First-principles data

According to DFT-HSE06, Sc4Co2Cu [R-3m] (remark: doubtful: it includes the strain energy of another functional's geometry) has an E_f of -0.1 eV/atom.
At the DFT-r2SCAN level, orthorhombic VSe [Cmcm] shows a lattice parameter along the a axis of 3.843 Å, a b of 6.373 Å and a c-axis lattice parameter of 6.035 Å.
According to rev-vdW-DF2, Ba substituting for K in KAs2 [C2/m] (1 in 12) (remark: doubtful: it includes the strain energy of another functional's geometry) has a substitution energy of -0.4 eV.
According to TM, the (0 1 0) facet of monoclinic MoZr3C2N2 [Cm] (8.0 Å film) has a work function Φ of 3.1 eV.
At the PET-MAD-S 1.6 (machine-learned potential) level, hexagonal Sn3Au2 [P6_3/mmc] shows a lowest zone-center optical phonon frequency (negative if imaginary) of 23.47 cm⁻¹.
At the PET-MAD-S 1.6 (machine-learned potential) level, tetragonal Hg5S2Se2Te [I-4m2] shows a compression modulus of 47 GPa.
According to HSE06+D3(BJ), a nanosheet of monoclinic VSCl [C2/m] (2 layers) (remark: doubtful: this k-mesh is coarse for a metal) has an ionization potential of 6.5 eV.
According to DFT-PBEsol, the (101) surface of Nb5Te4 [I4/m] (10.3 Å film) has a density of states N(E) averaged over approximately EF ± 0.2 eV of 0.695 states/eV per atom.
At the WC level, Ag2SO3 [P21/c] shows a theoretical E_gap of 2.4 eV. In the lab, it shows an optical gap of 3.31 eV (powder, UV-vis diffuse reflectance).
At the HISS level, orthorhombic AgRbH2Br4 [I222] (remark: doubtful) shows a direction-averaged hole mass mh (harmonic mean) of 1.625 m₀.
At the TM level, rhombohedral CaSr3Ba4Te8 [R-3m] shows a theoretical E_gap of 1.6 eV.
According to r2SCAN+rVV10, a bromine-on-selenium substitution (Br_Se) (site 2 of 3) in trigonal In2SeS [P3m1] (1 in 9) has a substitution energy of 0.9 eV.